First-principles data

1. hydroxylated monoclinic ZrO₂(1̄11) surface (4.5 bridging OH/nm²), surface Zr atom (bonded to 6 O, and to N of the adsorbate; 1.3 Å below the adsorbate-free surface's top heavy atom) beside the adsorbed product of the step O-H* + O-Zr(C5H5)(NMe2)2* → (O)2Zr(C5H5)(NMe2)* + HNMe2 (earlier: ZrCp(NMe2)3 binds at O-H and loses NMe2 as HNMe2), coverage 0.75 per nm²: PBEsol ΔSCF on r2SCAN+rVV10 geometries (remark: its lab check passed, but had no case like this; the product may have lower forms; less sure for a transition metal in a compound) E_B(Zr 3d5/2) − E_B(substrate Zr 3d5/2) -0.01 eV
2. diamond-cubic Ge (space group Fd-3m), As on Ge's site next to P on Ge's site, at the measured lattice, charge 0, C3v symmetry, local vibrational mode: the only one, 2-fold degenerate: RPBE harmonic wavenumber for a supercell of 64 lattice sites with single-k-point sampling 386 cm^-1
3. hafnium oxide (HfO₂) (space group Pca2₁, orthorhombic), pair made of magnesium replacing hafnium and nitrogen replacing oxygen, charge +2, spin 1/2, on the O site with 3 Hf at a mean 2.10 Å, about C1 symmetry, nucleus: Hf with 6 O at 2.05 to 2.22 Å and 1 N at 2.31 Å, 2.31 Å from the atom with the most spin: PBEsol on HSE06 geometries (remark: the electron may be partly the host's own) Voronoi spin population of the atom 0.011 electrons
4. amorphous SnO2, one Kr atom, at one cell's bottleneck, in a ring of 6 Sn and 6 O atoms, centred 1.59 Å from the nearest atom of the undisturbed glass, closest contact Kr to O 2.48 Å, at the transition state: r2SCAN+rVV10 (remark: a learned potential made the glass; bonds of the glass change; a lower path may be missing) net atomic charge on Kr (Bader) 0.01 e, largest single-atom displacement of the glass network 1.30 angstrom, strain energy of the glass network 3.93 eV